Calculated properties

* hexagonal dilithium peroxide, +1.6% equibiaxial strain in (10-10): PET-MAD-S 1.6 (machine-learned potential) ΔE vs. the undeformed cell 2.326 meV/atom, mean in-plane stress (negative in compression) 2.852 GPa
* Mg3Rh3Ge [R-3m, no. 166]: PET-MAD-S 1.6 (machine-learned potential) E_form -0.56 eV atom⁻¹